DFT results

compound & space group & functional & remark & energy of mixing from Mg2Ge4S3Se3 and Mg2Ge4Te3Se3 in the Cm structure [meV/atom] \\
\hline
Mg$_{2}$Ge$_{4}$TeS$_{2}$Se$_{3}$ & Cm, no. 8 & r²SCANh+SOC & doubtful: it includes the strain energy of another functional's geometry & 10.20 \\